Simulation summary

At the HSE06 on r2SCAN geometries level, a Ga atom (bonded to 4 O; 3.92 Å from the defect) at an O vacancy (charge 0; the missing O was bonded to 1 Ga and 2 Zn; nearest metals Zn at 1.5 Å, Ga at 1.7 Å, Zn at 1.9 Å, Zn at 3.2 Å and Zn at 3.5 Å) in amorphous InGaZnO4 (cooled at 3 K/ps) (remark: such values missed their lab check; a learned potential made the glass) shows a ⁷¹Ga quadrupole coupling C_Q (eQV_zz/h) of -14.7 MHz.